Calculations on stishovite (O₂Si) (P4₂/mnm) with non-SCC DFTB (tight binding) yield an energy relative to the Ama2 structure of 162.8 meV/atom.